Calculated properties

r²SCAN predicts that ZnInF₆ (R-3) ([0001]–[1-100] shear strain: +1.8%) has an electronic density of states near the Fermi level (within about 0.2 eV) of 0.857 states/eV per atom, an E(ε) − E(0) of 0.546 meV/atom and a shear stress of 0.714 GPa.

optB86b-vdW gives NaLiZnTe₂ (P3m1) an E_form of -0.8 eV atom⁻¹.